Simulation summary

Calculations on a single N atom inserted into amorphous Ru72B28 (ground-state site, average across supercells) with r2SCAN meta-GGA (remark: a most stable site has a host atom moved to another place, and a lower one may have been missed; a learned potential made the glass) yield a r_min from N to the host of 1.96 Å and a CN of N of 5.
Calculations on a single N atom inserted into amorphous W64B20N16 (averaged over amorphous models, bottleneck saddle of the minimum-barrier percolation path) with r2SCAN meta-GGA (remark: a learned potential made the glass) yield a r_min from N to the host of 1.62 Å and a CN of N of 3.7.